DFT results

When Zn5MgBaP2 in P4/mmm is calculated with r2SCAN (remark: doubtful), the electronic DOS in a window of about ±0.2 eV centered on the Fermi energy is 0.310 states/eV per atom.

When RuSrBa2S6 in I4/m is calculated with MACE-MPA-0 (machine-learned potential), the lowest ω_opt(Γ) (< 0 if imaginary) is -54.32 cm⁻¹.

We ran HSE06 on Pt2Co3Nb3 in Pmm2 (keeping the Mo3Co3Pt2 lattice) and found that its electronic DOS in a window of about ±0.2 eV centered on the Fermi energy is 0.387 states/eV per atom, its spin polarisation near the Fermi level is -1.07 % and its largest on-site spin moment is 2.156 μB.

We ran vdW-DF3-opt2 on Pd2SrB2 in Fddd and found that its electronic DOS in a window of about ±0.2 eV centered on the Fermi energy is 0.448 states/eV per atom.

When CaPtO3 in Cmcm (+1.5% shear strain between [100] and [010]) is calculated with PBEsol, the calculated minimum direct band gap is 1.287 eV.

When GaCdPTe in R3m is calculated with MS-PBEl, the calculated energy gap is 0.00 eV.

We ran HSE06 on PbSrO2 in P-3m1 and found that its calculated energy gap is 1.62 eV.

When K2Te5 in C2/m is calculated with LDA, the lowest ω_opt(Γ) (< 0 if imaginary) is 36.39 cm⁻¹.

When CH3F2NOS in P-1 (+2% (100) biaxial strain) is calculated with r2SCAN+D4, the strain energy is 0.438 meV/atom and the mean biaxial stress (tension positive) is 0.300 GPa.

We ran SCAN+rVV10 on ScInAl2N4 in Cmmm (remark: doubtful) and found that its hole effective mass (harmonic mean over directions) is 0.507 m_0.

We ran MACE-MPA-0 (machine-learned potential) on ordered Sn0.25Ge0.5Si0.25Se2 in P-4 and found that its arithmetic mean of the Voigt and Reuss shear moduli is 10.43 GPa, its polycrystalline Young's modulus (Hill) is 25.84 GPa, its c11 is 29.18 GPa, its c12 is 1.90 GPa, its c13 is 15.53 GPa and its c33 is 32.34 GPa.

When IrSi4O10 in P4/ncc is calculated with r2SCAN+rVV10, the volume per atom is 13.6 A^3/atom.

We ran BEEF-vdW on CrCoSc2O6 in R-3 and found that its total magnetic moment per atom is 0.30 μB/atom.

When WMnPbO6 in P312 (keeping the BaMnWO6 lattice) is calculated with DSH, the total magnetic moment per atom is 0.33 μB/atom.

We ran r2SCAN on Cu3Ti in Fm-3m and found that its a-axis length is 5.872 angstrom, its mass density is 7.826 g/cm³ and its mean nearest-neighbour (NN) spacing is 2.542 angstrom.

When Al2CuAg2 in C2/m is calculated with SOGGA, the volume per atom is 14.7 A^3/atom.